Calculated properties

Hf2SnO6 (Pbcn, No. 60)
functional: r2SCANh
formation energy per atom: -3.15 eV per atom

RhSCl (P2_1/m, No. 11)
functional: r2SCAN+rVV10
formation energy per atom: -0.78 eV per atom